Calculations on single Ta atom on Se-deficient freestanding monolayer 1T-PtSe₂, with a closest pair of Se atoms removed from the top and bottom surfaces (adatom binding site, substrate supercell of 46 atoms) with r2SCAN+rVV10 yield a highest occupied eigenvalue aligned to the electrostatic vacuum potential on the atom's side of -5.26 eV and an E_LUMO − E_vac (atom side) of -4.84 eV.
Calculations on single Ca atom on freestanding pristine monolayer 1H-WS₂ (adatom binding site, substrate supercell of 81 atoms) with r2SCAN+rVV10 (remark: the spin state depends on the k-mesh) yield a highest occupied eigenvalue aligned to the electrostatic vacuum potential on the atom's side of -3.62 eV and an E_LUMO − E_vac (atom side) of -3.55 eV.